## baddeleyite-type HfO2, complex of Si incorporated on the Hf sublattice and C incorporated on the O sublattice, O site type: 3 × Hf at mean 2.08 Å, spin polarization 1 μB at q = +3 and 0 μB at q = +2
HSE06 results
remark: it has rearranged away from the named sites; the host also self-traps holes; such barriers missed their lab check, and real ones can be far lower
classical thermal barrier for hole capture from the 1D configuration-coordinate model, starting charge state +2: 0.27 eV
hole capture barrier from Marcus theory (initial charge state +2): 0.27 eV

## the transition state of the gas-phase abstraction Mo((CH3)3CN)2Cl2 + H → Mo(CH3C(CH2)(CH3)N)((CH3)3CN)Cl2 + H2, doublet path
ωB97X-D3(BJ) results
C-H distance (breaking bond): 1.41 angstrom
MBO of the breaking C–H bond: 0.42
interatomic distance of the nascent H-H bond: 0.92 angstrom
Mayer bond-order index for the developing H-H bond: 0.57

## hexagonal Ti2AlC in P63/mmc, hexagonal, F hopping between interstitial positions, direction of maximum diffusivity, lying in (001), in 1 bar HF + 1 bar H2, extrapolated from the dilute limit ignoring compound formation
PBEsol + harmonic transition-state theory on rescaled r²SCAN geometries and vibrations results
remark: not checked against measurements; one saddle of the network is mostly a move of host atoms, with an assumed prefactor
log10 permeability in atoms/(m·s) at 400 °C: 12.1
log10 permeability in atoms/(m·s) at 800 °C: 14.4

## a-In-Ga-O (cation ratio In:Ga = 1:5), Ga atom (bonded to 6 O; 3.71 Å from the defect) at an O vacancy holding one H (charge -1; as H on metal; the missing O was bonded to 1 In and 2 Ga; nearest metals Ga at 1.7 Å, In at 1.9 Å, Ga at 2.1 Å, Ga at 3.1 Å and Ga at 3.6 Å)
LAK on r²SCAN geometries results
remark: such values missed their lab check; a learned potential made the glass; metals trap two of the electrons, and in HSE06 such forms are almost never as stable as charge +1
⁷¹Ga QCC (C_Q): -12.7 MHz

## GaN in P63mc, ordered alloy with B on 1 of 8 Ga sites, wurtzite structure, neutral Ga7BN8 cell of symmetry P3m1, in tension along [0001], other stresses relaxed
r²SCAN results
B-N bond length (most elongated bond of this type) under a tensile strain of 0%: 1.603 angstrom
B-N bond length (most elongated bond of this type) under a tensile strain of 1%: 1.618 angstrom
B-N bond length (most elongated bond of this type) under a tensile strain of 2.5%: 1.645 angstrom
B-N bond length (most elongated bond of this type) under a tensile strain of 5%: 1.700 angstrom
B-N bond length (most elongated bond of this type) under a tensile strain of 6.2%: 1.757 angstrom
B-N bond length (most elongated bond of this type) under a tensile strain of 7.5%: 1.818 angstrom

## gaseous Ti(C5H4tBu)2Cl2, from the crystalline phase in P212121 with Z_prim = 4
rev-vdW-DF2 results
μ: 4.60 D
lowest harmonic frequency: 36 1/cm
average titanium–chlorine bond length: 2.330 angstrom
average titanium–carbon bond length: 2.421 angstrom

## the reaction SiH3N(CH3)2* → SiH2N(CH3)2* + H* on Si-terminated NiSi2(111) precovered with 3.5 N(CH3)2 per nm², 1.15 nm² cell
rev-vdW-DF2 results
remark: this method missed its lab check on clean surfaces' barriers
transition-state energy relative to the adsorbed reactant: 0.84 eV
transition-state energy relative to the gas-phase reactant: 0.37 eV

## planar-constrained hexagonal h-AlN with 16.7% of the cations replaced by Ca and 16.7% by Si, pinned to the wurtzite polymorph's (0001) surface mesh, biaxial in-plane strain of +1%, cation disorder from a single Al32Ca8Si8N48 SQS
r²SCAN results
remark: not checked against measurements
ΔE relative to the wurtzite film: 429.1 meV per formula unit

## O vacancy near the o-Hf0.5Zr0.5O2(100)/a-Al2O3 interface, interface 1, 5.9 Å deep in orthorhombic Hf0.5Zr0.5O2, 1 bonds to Hf and 2 to Zr
HSE06 results
remark: one site in one model; this method missed its lab check
disproportionation energy U_eff for 2 D^q → D^(q+1) + D^(q−1), q = 0: 0.96 eV
disproportionation energy U_eff for 2 D^q → D^(q+1) + D^(q−1), q = -1: -0.12 eV

## Sb-substituted ZnSe (F-43m, 3.12% Sb occupancy on the Se site, 6.9×10²⁰ cm⁻³), ordered doping, neutral -43m-symmetry centers, lattice parameters constrained to undoped r2SCAN values, excluding spin-orbit coupling
r²SCAN results
remark: not checked against measurements; another form is close in energy, and other methods may prefer it; its carriers are neither clearly free nor bound; the valence band edge is ill-defined
computed mean energy of the majority-spin Sb p level in the gap relative to the VBM: 0.10 eV
computed E_min − E_VBM of the majority-spin Sb p in-gap band: -0.12 eV
computed highest energy of the majority-spin Sb p-like gap state above the top of the valence band: 0.29 eV
fractional occupation of the in-gap Sb p level in the majority spin channel: 100 %
share on Sb of the majority-spin Sb p level in the gap: 33 %

## amorphous multicomponent oxide with In, Ga and Zn cations in a mole ratio of 1:1:4, Zn atom (with a share of the trapped electrons; neighbours O at 2.04, 2.05 and 2.11 Å; nearest metal Zn at 2.58 Å; 1.67 Å from the defect) at an O vacancy (charge 0; the missing O was bonded to 3 Zn; nearest metals Zn at 1.6 Å, Zn at 1.7 Å, Zn at 2.1 Å, Zn at 3.0 Å and Zn at 3.0 Å)
HSE06 ΔSCF on r²SCAN geometries results
remark: not checked against measurements; a learned potential made the glass
Zn 2p core-level shift (CLS) from the mean Zn binding energy in the pristine film: -0.25 eV

## interstitial O at the asymmetric 35.4° grain boundary (1 -4 1)/(-11 -4 5) (Σ27) in fcc Ir, site ranked 3 of 123 from the most stable by a learned potential, 1.06 solute atoms per nm²
PBEsol + spin-orbit coupling + Landauer transport results
remark: the same calculation in r2SCAN missed its lab check on pure metals' clean boundaries; the solute changed the boundary's structure
solute contribution to the specific grain boundary resistance: -0.005 fΩ m²
Sharvin-corrected specific resistance: 0.644 fΩ m²
R̄ (incident from (1 -4 1) grain): 55.6 %
R̄ (incident from (-11 -4 5) grain): 55.3 %
G/A (Landauer): 0.8609 ×10¹⁵ S/m²

## w-Al0.67Sc0.33N(0001) capacitor (Pt(111) electrodes, shorted, V = 0), N = 8 cation planes, ordered alloy, minority cation in zigzag chains, fcc Pt strained to the film, abrupt monodomain model, Ta monolayer substituted for the interfacial electrode plane at the top, polarization directed toward the bottom interface
TASK on r²SCAN+rVV10 geometries results
remark: the same calculation in HSE06 missed its lab check; an electrode reconstructed
electron barrier Φ_e at the interface with negative bound polarization charge: 1.11 eV
Φ_n (P pointing toward the interface): 2.76 eV
p-type Schottky barrier with polarisation pointing away from the interface: 2.94 eV
Φ_p (P pointing toward the interface): 1.29 eV

## monoclinic ZrO2(-111) hydroxylated to 4.5 bridged OH groups/nm², surface Zr atom (bonded to 6 O, and to N of the adsorbate; 1.6 Å below the adsorbate-free surface's top heavy atom) beside intact adsorbed NH3, areal coverage of 0.75 per square nanometer
PBEsol ΔSCF on r²SCAN+rVV10 geometries results
remark: its lab check passed, but had no case like this; a bond of the surface opens; less sure for a transition metal in a compound
Zr 3d5/2 chemical shift referenced to the substrate's own Zr 3d5/2 line: -0.30 eV

## a-InGaZnO4 cooled at a rate of 270 × 10¹² K/s, O atom (neighbours Ga at 1.83 Å (which has 4 O), Zn at 1.98 Å (4 O), In at 2.08 Å (5 O)), no defects, quench no. 8, restructured to lower energy, spectral broadening 1 eV, energy calibration based on the experimental peak position of ZnO
r²SCAN with half a core hole results
remark: not checked against measurements; a learned potential made the glass
cross section at the 1st of 3 maxima in the O K-edge NEXAFS spectrum: 1.27 Mb
maximum cross-section σ_max of O K-edge absorption peak 2 of 3: 0.76 Mb
σ_peak (O K-edge XAS, peak 3 of 3): 0.64 Mb

## one hydrogen atom introduced into the amorphous Ta50Si20N30 structure, averaged over structural models, half occupation of the deepest site at equilibrium with ideal-gas H2
r²SCAN results
remark: not checked against measurements; a learned potential made the glass
decimal logarithm of the gas-phase pressure in bar at 25 °C: 1.9
decimal logarithm of the gas-phase pressure in bar at 100 °C: 2.9
decimal logarithm of the gas-phase pressure in bar at 400 °C: 4.8

## the reaction RhCp(CO)2* + O* → Rh(CO)2* + cyclo[CH(O)CHCHCHCH]* on Rh(111)
harmonic transition-state theory on rev-vdW-DF2 results
remark: this method missed its lab check on barriers; a ligand is bound by another atom than usual; only an estimate, as no saddle converged
common logarithm of the rate constant of the back reaction in s⁻¹ per site, at 300 °C and unit coverages: -1.1

## amorphous multicomponent oxide with In, Ga and Zn cations in a mole ratio of 5:1:6, Zn atom (bonded to 4 O; 2.41 Å from the defect) at interstitial H (charge -1; as a hydroxyl; nearest metals Zn at 2.4 Å, In at 2.4 Å, Zn at 2.4 Å, In at 2.5 Å and Zn at 2.9 Å)
r²SCAN results
remark: such values missed their lab check; a learned potential made the glass; the structure isn't a minimum in HSE06; it may ionize in a larger cell; metals trap two of the electrons, and in HSE06 such forms are almost never as stable as charge +1
C_Q (e²qQ/h) of ⁶⁷Zn: -18.9 MHz
asymmetry parameter η of the electric field gradient tensor: 0.29

## protonolysis reaction TaH(CH3)2Cl2(g) + H2(g) → TaH2(CH3)Cl2(g) + CH4(g)
PBE0-D3(BJ)//ωB97X-D3(BJ) results
remark: the same calculation in ωB97M-V missed its lab check on activation energies
activation enthalpy at 298 K relative to the separated reactants on the singlet surface: 76.8 kJ mol⁻¹

## amorphous form of In2O3, O atom (bonded to 3 In; to 4 In without the defect; 3.64 Å from the defect) at an O vacancy with one H 2.5 Å away (charge -1; as H on metal; the missing O was bonded to 3 In; the metals nearest to the vacant site are In at 1.7 Å, In at 2.0 Å, In at 2.5 Å, In at 3.3 Å and In at 4.0 Å)
HSE06 on r²SCAN geometries results
remark: such values missed their lab check; a learned potential made the glass; it may ionize in a larger cell; metals trap two of the electrons, and in HSE06 such forms are almost never as stable as charge +1; the sign means little, as η is near 1
electric quadrupole coupling constant C_Q of the O-17 nucleus: 3.89 MHz

## cubic PtAl2 in Fm-3m, cubic, Sn diffusing by the vacancy mechanism, substitutional on the Al site, paired with an Al vacancy, chemical potentials limited by the elemental phases or spontaneous vacancy formation, competing compounds neglected
PBEsol on r²SCAN geometries results
remark: the same calculation in r2SCAN missed its lab check; diffusion in real samples may be far faster
E_a for diffusion, equilibrium c_v, Pt-rich: 1.99 eV
E_a for diffusion, equilibrium c_v, Al-rich: 3.29 eV

## the reactant complex of the gas-phase abstraction Rh(EtCp)(CO)2 + CH3 → Rh(cyclo[C(CHCH3)CHCHCHCH])(CO)2 + CH4, doublet
PBE0-D3(BJ)//ωB97X-D3(BJ) results
remark: not checked against measurements
ΔH_298 with respect to the isolated reactants: -5.3 kJ mol⁻¹

## tetragonal P42/nmc ZrO2 with Ca and Ta substituting 6.25% and 12.5% of the cations, respectively, zero stress, one Zr26Ta4Ca2O64 special quasirandom structure (SQS)
PBEsol results
remark: the same calculation in r2SCAN+rVV10 missed its lab check; the cell is held, and may deform if free; linear only in small fields; functionals disagree widely
⟨ε^S⟩, static relative permittivity: 63.0
smallest principal component of the clamped static dielectric tensor: 22.9
intermediate principal value of the clamped static dielectric tensor: 68.9
maximum principal static dielectric constant, strain-clamped: 97.1

## 4H-SiC, Re incorporated on the Si sublattice, 4H polytype, charge +1, spin 1, on the quasi-cubic site of Si, about C3v symmetry, nucleus: Re with 4 C at 1.97 to 1.99 Å, part of the defect and with the most spin
DD-PBE0 on HSE06 geometries results
net spin within the atom's Voronoi cell: 1.378 electrons